Simulation summary

the reaction Ti(N(CH3)2)2Cl2* → Ti(N(CH3)2)Cl2* + N(CH3)2* on Al-terminated γ-TiAl(110) precovered with 6.6 H per nm², 1.37 nm² cell by optB88-vdW//rev-vdW-DF2 (remark: the same calculation in rev-vdW-DF2 missed its lab check on clean surfaces' barriers; the layer rearranges into a lower form than its reference; counts from the reactant's rearranged layer) -> activation energy from the adsorbed reactant 0.82 eV
amorphous InGaZnO4 with 6.9 OH groups/nm², surface O atom (bonded to Zn and Ga, and to Si of the adsorbate; 0.5 Å below the adsorbate-free surface's top heavy atom) beside intact adsorbed SiH2(NEt2)2, θ = 0.43 nm⁻² by HSE06 ΔSCF on r2SCAN+rVV10 geometries (remark: its lab check passed, but had no case like this; one small patch, and a learned potential made the glass; the surface is metastable, as it has a lower form; at best metastable, as a reacted form is lower; a bond of the surface opens) -> O 1s BE (vs. E_vac of the adsorbate-free surface, one-point calibration to experiment) 535.38 eV, oxygen 1s core-electron binding energy shift (ΔCEBE) from the same level in the substrate 0.85 eV
H interstitial near the Si(111) interface with SiO2, 2.0 Å from interface 1 in a-SiO2, bonded to 1 O for q = +1 and to 1 Si for q = -1 by TASK (remark: one site in one model; one charge is only metastable; its rebonding leaves an atom further out short of a bond; the defect moves or rebonds away from this site; its depth differs with its charge; the same calculation in HSE06 missed its lab check) -> (0/-1) charge transition level above the Si VBM 1.24 eV
amorphous SiO2 with 4.1 F per nm², surface Si atom (bonded to 3 O and F, and to O of the adsorbate; 1.3 Å below the adsorbate-free surface's top heavy atom) beside intact adsorbed Hf(MeCp)2Me(OMe), coverage 0.69 per nm² by r2SCAN+rVV10 (remark: one small patch, and a learned potential made the glass; the surface is metastable, as it has a lower form; partly dissociated, with a bond stretched by over 18%) -> smallest bond length d(Si–O) 1.66 Å, maximum bond distance r_max(Si–O) 1.68 Å, silicon–fluorine bond length 1.77 Å, d(Si–O_ads) 1.71 Å
HfSiO4 (I41/amd), yttrium substituting for hafnium neighboring antisite silicon on the hafnium sublattice, charge 0, spin 1/2, about Cs symmetry, nucleus: Hf with 8 O at 2.11 to 2.29 Å, 4.64 Å from the atom with the most spin by r2SCAN on HSE06 geometries (remark: a lower, rearranged state exists; the isotropic part lacks core polarization) -> isotropic hyperfine coupling constant of ¹⁷⁷Hf -1.39 MHz, ¹⁷⁷Hf dipolar HFC A_dip (A∥ = A_iso + 2A_dip) -0.04 MHz
H-transfer step from adsorbed CH2C to the Ir(100) surface, CH2C* → CHC* + H* by harmonic transition-state theory on RPBE//rev-vdW-DF2 -> log10 kf(200 °C) in s⁻¹ 8.7, log10 kf(300 °C) in s⁻¹ 9.4, log10 kf(400 °C) in s⁻¹ 10.0, log10(k_rev/s⁻¹) at 300 °C, per site at unit coverages 6.4
hydroxylated α-Al2O3(0001), with 15.3 bridging OH per nm², reaction O-H* + AlH3(NMe3) → O-AlH2(NMe3)* + H2 (first ligand exchange), 1.37 nm² cell by r2SCAN+rVV10 -> ZPE correction to the activation energy relative to the adsorbed state -0.09 eV, change in zero-point energy from the separated reactants to the transition state -0.04 eV, ZPE contribution to the adsorption energy of the intact reactant 0.04 eV, reaction zero-point energy change ΔZPE (infinitely separated reactants to infinitely separated products) -0.17 eV
ScF3(100) at its fivefold site, ligand transfer F* + SiHCl(CH3)2 → Cl* + SiHF(CH3)2, which hands Cl to a top Sc atom (originally bonded to 5 F), 1.62 nm² cell by RPBE//r2SCAN+rVV10 (remark: not checked against measurements) -> energy of the deepest well located, relative to the separated reactants -0.49 eV, E(separated products) − E(most strongly bound state found) 0.48 eV
amorphous indium gallium zinc oxide with an atomic ratio of In:Ga:Zn = 1:4:1, O atom (bonded to 2 Ga and 2 Zn at 1.83 to 2.14 Å), quenched, defect-free, sample ID 5 by DFT-r2SCAN (remark: such values missed their lab check; a learned potential made the glass) -> nuclear quadrupole coupling constant C_Q of ¹⁷O -2.72 MHz, electric field gradient asymmetry parameter 0.74
rhombohedral LaAlO3, magnesium substituting for aluminum, total magnetic moment 1 μB for q = 0 and 0 μB for q = -1 by HISS (remark: from an extrapolated curve; such values missed their lab check) -> energy released on relaxing charge state 0 from the equilibrium geometry of charge state -1 to its own 1.02 eV, Huang–Rhys factor S for relaxation in charge state 0 from the geometry of charge state -1 27
amorphous indium zinc oxide with an atomic In:Zn ratio of 1:2, O atom (bonded to 2 In and 2 Zn; 3.60 Å from the defect) at interstitial H (charge +1; as a hydroxyl; nearest metals Zn at 2.4 Å, Zn at 2.4 Å, Zn at 2.5 Å, Zn at 2.6 Å and In at 2.8 Å) by DFT-r2SCAN (remark: not checked against measurements; a learned potential made the glass; without the cell's charged background, about 0.2 eV higher per unit of positive charge; with the core hole its sign may differ) -> initial-state ΔBE(O 1s) vs. the O mean in the defect-free film 0.14 eV, initial-state contribution to the O 1s binding energy shift, referenced to the same atom with no defect present 0.11 eV
SiC (F-43m), V on Si's site at the Si core of the 90° Shockley partial, Burgers vector 1/6⟨112⟩, line along ⟨110⟩, glide plane (111), core structure: glide set, with the double-period reconstruction, one defect per 12.3 Å of line by DFT-r2SCAN (remark: this method missed its lab check in Si) -> binding energy to the dislocation (positive = attractive) at a Fermi level 0.52 eV above the VBM 0.70 eV, binding energy to the dislocation (positive = attractive) at a Fermi level 1.72 eV above the VBM 0.94 eV
wurtzite ZnO, technetium substituting for zinc, overall spin moment 3 μB when the defect charge is +2, 4 μB when it is +1, metastable arrangement when it is +2 by HISS (remark: this method missed its lab check) -> charge-state transition level (2+/+) referenced to the VBM 2.15 eV, charge-state transition level (2+/+) under the CBM 1.31 eV
wurtzite GaN (P63mc), Be on Ga's site, charge 0, spin 1/2, about C3v symmetry, nucleus: Ga with 4 N at 1.95 to 1.97 Å, 5.13 Å from the atom with the most spin, mean of 3 alike by DFT-HSE06 (remark: the isotropic part lacks core polarization) -> isotropic hyperfine parameter a(⁶⁹Ga) -2.78 MHz, Ga-69 dipolar hyperfine constant A_dip (A∥ = A_iso + 2A_dip) 1.38 MHz
amorphous Ga2O3, reaction Ga-O + H2 → Ga-H + H-O of one molecule with one Ga-O bond, at one 1.78 Å bond picked for a low transition state and for a low product, with the attacked Ga bonded to 4 O, and the leaving O to 2 Ga at an angle of 140° to the bond by r2SCAN+rVV10 (remark: this method missed its lab check on reaction energies; a learned potential made the glass; other bonds change too; the search is unsure in glasses with a metal; reducing the cations instead may be far more favourable; the attacked bond doesn't fully break) -> product-state energy with the free molecule plus empty glass as the zero of energy (negative = more stable) -0.66 eV
Ru(0001) with a (2×2) O adlayer at quarter-monolayer coverage in hcp hollows, band of the Ru-O stretch of O bonded to Ru and W (one mode per cell) at the reacting site after the step WF6 → WF5* + F*, 1.0 nm² supercell by rev-vdW-DF2 (remark: not checked against measurements; the product may have lower forms) -> per-cell infrared absorption intensity for light polarized normal to the surface 3.0 km/mol
tetragonal rutile SnO2, manganese substituting for tin, charge -1, spin 2, about C2h symmetry, nucleus: Sn with 6 O at 2.04 to 2.08 Å, 3.69 Å from the atom with the most spin, mean of 4 alike by DFT-HSE06 (remark: the isotropic part lacks core polarization) -> A(¹¹⁹Sn) principal value (smallest in magnitude) -23.7 MHz, intermediate-magnitude principal component of the tin-119 hyperfine interaction -24.0 MHz, largest-magnitude principal value of the ¹¹⁹Sn hyperfine tensor -26.9 MHz
amorphous indium gallium oxide with an atomic In:Ga ratio of 2:1, In atom (bonded to 6 O at 2.10 to 2.42 Å), quenched, defect-free, sample ID 5 by DFT-r2SCAN (remark: such values missed their lab check, which had only other elements; a learned potential made the glass) -> ¹¹⁵In C_Q 193 MHz, electric field gradient asymmetry parameter 0.59
SiO2 on Si0.75Ge0.25(110) pseudomorphic to Si, Si dangling bond (backed by three Si, a centre of the Pb family) near the interface, 0.9 Å into the Si0.75Ge0.25 from interface 1, total charge 0, reaction: Si• + H2S → Si-SH + H by RPBE (remark: one path at one site in one model; the bonds that change differ from those named; the released atom ends up bonded, not free; not checked against measurements) -> ETS − E(DB⁰) − E(H2S, gas) 1.65 eV
monoclinic ZrO2 (P21/c), oxygen vacancy neighboring scandium substituting for zirconium, charge +2, spin 1/2, on the O site with 3 Zr at a mean 2.09 Å, about C1 symmetry, nucleus: Sc with 6 O at 2.04 to 2.17 Å, part of the defect, 2.17 Å from the atom with the most spin by PBEsol on HSE06 geometries (remark: transition-metal guests' couplings missed their lab check) -> isotropic ⁴⁵Sc hyperfine coupling constant A_iso -9.88 MHz, (A∥ − a_iso)/2 for the ⁴⁵Sc nucleus 1.21 MHz
HfZrO4 (P-1), manganese substituting for zirconium, ordered alloy by DFT-r2SCAN (remark: this charge state isn't settled) -> QTAIM charge of the Mn atom with the defect in the +3 charge state 2.02 e
additional O atom in a-Hf41Si11N48, mean across supercells by DFT-r2SCAN (remark: not checked against measurements; an unconverged hop may be higher; the glass itself settled at a saddle, which makes this unsure; a most stable site has a host atom moved to another place, and a lower one may have been missed; a learned potential made the glass) -> ZPE contribution to the diffusion activation energy -0.02 eV
an O vacancy near the interface of amorphous SiO2 on β-Ga2O3(-201), 1.7 Å into the β-Ga2O3 from interface 1, at a site bonded to 3 Ga by DFT-r2SCAN (remark: one site in one model; a nearby site is lower; a lower state of another sort isn't counted; not converged with the cell's size; the same calculation in HSE06 missed its lab check) -> ε(+2/0) above the β-Ga2O3 valence band maximum 2.10 eV
thermal ALD of Mo on Mo(111) from MoF6, then HCOOH, doses: 10 Pa for 2 s then 100 Pa for 10 s, with 5 s purges by a mean-field microkinetic model on optB88-vdW//rev-vdW-DF2 (worse than guessing on published processes) (remark: this model missed its lab check; saturation is unsure, as dense layers rebuild the surface; no growth of Mo, with solid MoO2 favoured; that may be false, as this functional puts deposition too far uphill) -> net number of Mo atoms deposited per unit area per cycle at 100 °C 0.00 atoms/nm²
gas-phase ion-pair formation e⁻ + GaMe2(iBu) → GaMe(iBu)⁺ + CH3⁻ + e⁻ by CCSD(T)//ωB97X-D3(BJ) (remark: not checked against measurements) -> reaction threshold energy from thermochemistry at 0 K 8.90 eV
zinc blende ZnS, ruthenium substituting for zinc by DFT-r2SCAN -> QTAIM charge of the Ru atom with the defect in the +2 charge state 0.85 e, QTAIM charge of the Ru atom with the defect in the +1 charge state 0.78 e, QTAIM charge of the Ru atom with the defect in the -1 charge state 0.49 e
GaSb (F-43m), knocked-on antimony atom, primary knock-on atom with 4 bonds to Ga, given 11.9 eV of kinetic energy along [0.32 -0.48 1], 26° from head-on with a bonded neighbor, aimed 1.2 Å wide of the Ga atom 2.4 Å ahead, one 144-atom simulation at 0 K by HSE06 on r2SCAN geometries (remark: not checked against measurements) -> trajectory's peak potential energy above that of the defect-free crystal 10.03 eV
CuAu-type InGaAs2, tin substituting for indium neighboring carbon substituting for arsenic, In and Ga in alternate (001) planes (the real alloy is mostly random), charge 0, Cs symmetry, local vibrational mode: the 3rd highest of 3, mainly a stretch of In-C by PBEsol at r2SCAN's lattice -> harmonic vibrational frequency (64-site supercell, single k-point) 475 cm⁻¹
amorphous HfO2 at zero adsorbate coverage, etch step SF4(g) → 2 F (each on 1 Hf) + SF2 (on 1 O), with the surface's O-Hf formed, and Hf-O and Hf-O parted (SF4 breaking its S-F bond), surface unit cell of 1.19 nm² by r2SCAN+rVV10 (remark: not checked against measurements; a lower path may exist; no saddle was found; one patch of a glass that a learned potential made) -> Ea from the initial state of the path 0.00 eV
elementary step CCHCHCHC* → CHCHC* + CHC* on Rh(211) at an O precoverage of 5.6 nm⁻², 1.07 nm² surface supercell by r2SCAN+rVV10//rev-vdW-DF2 (remark: the same calculation in rev-vdW-DF2 missed its lab check on clean surfaces' barriers; the layer rearranges into a higher form than its reference, and a lower one may exist; the search may have missed a lower arrangement of the layer; the slab's lower magnetic state isn't used) -> activation energy from the adsorbed reactant 1.69 eV, Ea,rev (from separately adsorbed products) 0.94 eV, ΔETS relative to the clean surface (gas-phase reference for both) 1.16 eV
gaseous Co(CO)3(NO) by ωB97M(2)//PBE0-D3(BJ) -> energy of the triplet relative to the broken-symmetry singlet 185.9 kJ/mol
TaCl5 adsorbed on bare rutile TiO2(110), coverage 0.87 per nm², reacted: split into TaCl4 (on O and Ti) and Cl (on Ti), 1 Ta-Cl bond opened by rev-vdW-DF2//r2SCAN+rVV10 (remark: not checked against measurements; depends on the slab's thickness; other products may be lower) -> reactive adsorption energy relative to the gas-phase molecule (negative = exothermic) -2.28 eV